Simulation summary

formula, symmetry, functional, result
RbNaCa2Cl6, "R3, no. 146", r2SCAN+rVV10, heat of formation -2.6 eV atom⁻¹
TiNb2Zn, "P4/mmm, no. 123", r²SCAN, "plasma frequency 4.32 eV; Fermi velocity v_F (rms) 3.69 ×10⁵ m/s; interconnect figure of merit ρλ 10.6 ×10⁻¹⁶ Ω m²; ω_p,min 4.17 eV; Drude plasma energy (maximum over directions) 4.39 eV; product of resistivity and electron mean free path along the most favourable axis 10.5 ×10⁻¹⁶ Ω m²"